crystal; space group; system; experimental value; functional; result
NaScS2; No. 166; -; a = 3.751, c = 19.744 Å (α-NaFeO2 type); PBEsol; "lattice constant a 3.723 Å; lattice constant c 19.65 Å; density 2.790 g/cm³; mean distance to the nearest neighbour 2.642 Å; mean distance from Sc to its 6 nearest neighbours 2.576 Å"
rock-salt LiBr; No. 225; at 15 GPa; "LiBr (Fm-3m) at ambient pressure: a = 5.49 Å (298 K); LiBr (NaCl structure, Fm-3m) at ambient pressure: density 3.464 g/cm³"; PBEsol; "lattice constant a 4.929 Å; density 4.818 g/cm³; mean distance to the nearest neighbour 2.464 Å; shortest distance from Li to its first shell of neighbours 2.464 Å; longest distance from Li to its first shell of neighbours 2.464 Å; change in volume -24.38 %"